Calculations on a surface Pd atom (bonded to 9 Pd, and to Al of the adsorbate; level with the adsorbate-free surface's top heavy atom; one of 3 alike) beside reacted AlEt3 (split into C2H5Al (on Pd) and 2 × C2H5 (on Pd)) on clean (111) surface of palladium (adsorption density 0.95 nm⁻²) with PBEsol ΔSCF on r²SCAN+rVV10 geometries (remark: its lab check passed, but had no case like this; other products may be lower) yield a core-level Pd 3d5/2 binding energy (from the Fermi level, calibrated to one measured line) of 335.36 eV and a core-level Pd 3d5/2 binding-energy shift (relative to the substrate's own line) of 0.28 eV.